{"compound": "MnFe2Co2", "space_group": "Fmmm", "method": "PBEsol", "net magnetization [μB/atom]": 1.98}
{"compound": "CoMn2Ni", "space_group": "Pmmm, orthorhombic", "system": "biaxial ε∥ = +1.5%, (100) plane", "method": "PBEsol", "net magnetization [μB/atom]": 0.25}
{"compound": "Ni2ReSi", "space_group": "Fm-3m, cubic", "method": "optB86b-vdW", "remark": "doubtful", "net magnetization [μB/atom]": 0.12}
{"compound": "MnNNaO4", "space_group": "Pnma, orthorhombic", "method": "r2SCAN", "net magnetization [μB/atom]": 0.00}
{"compound": "NdFeAuSi3", "space_group": "P-6m2", "method": "r2SCAN", "net magnetization [μB/atom]": 0.83}
{"compound": "CoFe", "space_group": "P21/m, monoclinic", "method": "PBEsol", "net magnetization [μB/atom]": 2.13, "experimental value": "CoFe (CuZn type, Pm-3m): saturation moment per atom 2.35 μB (0 K, ordered state)"}
{"compound": "MnCl2", "space_group": "C2/m", "system": "+4.5% shear strain between [010] and [100]", "method": "LDA+U", "net magnetization [μB/atom]": 0.00}
{"compound": "CCrNTi", "space_group": "Cm, monoclinic", "system": "uniaxial ε_[010] = +3.6%, ε⊥ = 0", "method": "LAK", "net magnetization [μB/atom]": 0.00}
{"compound": "VS2", "system": "sheet", "method": "r2SCAN", "remark": "doubtful", "net magnetization [μB/atom]": 0.23}
{"compound": "HfNbO8V2", "space_group": "C2/m, monoclinic", "system": "AFM, alternating (110) planes", "method": "PBE", "net magnetization [μB/atom]": 0.02}
{"compound": "nickel (Ni)", "space_group": "Fm-3m, cubic", "system": "relaxed from Fmmm", "method": "r2SCAN", "net magnetization [μB/atom]": 0.70, "experimental value": "saturation moment per atom 0.61 μB (fcc, 0 K)"}
{"compound": "AgLiMn2O4", "space_group": "P2/m, monoclinic", "method": "PBE", "net magnetization [μB/atom]": 0.99}
{"compound": "CoFe2", "space_group": "Fmmm, orthorhombic", "method": "PBE", "net magnetization [μB/atom]": 2.28}
{"compound": "MgMnSe2", "space_group": "P-4m2, tetragonal", "system": "at p = 0.5 GPa", "method": "r2SCANh", "net magnetization [μB/atom]": 0.00}
{"compound": "AlCoCuIr", "space_group": "F-43m, cubic", "method": "r2SCAN", "net magnetization [μB/atom]": 0.36}
{"compound": "Co2Cu2Ni3", "space_group": "R3m, rhombohedral", "system": "biaxial ε∥ = -1%, (0001) plane", "method": "PBE", "net magnetization [μB/atom]": 0.72}
{"compound": "MgO6VY2", "space_group": "P21/c, monoclinic", "method": "PBE+U", "net magnetization [μB/atom]": 0.10}
{"compound": "MnNiSe2", "space_group": "P-3m1", "system": "on the lattice of FeNiSe2", "method": "PBE+SOC", "net magnetization [μB/atom]": 0.72}
{"compound": "V2Se3S", "system": "sheet", "method": "LDA", "net magnetization [μB/atom]": 0.13}
{"compound": "CrN2Nb", "space_group": "P-6m2, hexagonal", "system": "ferromagnetic", "method": "r2SCAN+rVV10", "net magnetization [μB/atom]": 0.22}
{"compound": "Co2AgTi", "space_group": "P-6m2", "method": "optB88-vdW", "net magnetization [μB/atom]": 0.22}
{"compound": "VSe2", "space_group": "P-3m1", "method": "r2SCAN+rVV10", "net magnetization [μB/atom]": 0.34}
{"compound": "CdCl2-type nickel iodide", "method": "LDA", "remark": "not the ground state", "net magnetization [μB/atom]": 0.62}
{"compound": "FeO10Sr4V2", "space_group": "I4/mmm, tetragonal", "method": "PBE+U", "net magnetization [μB/atom]": 0.35}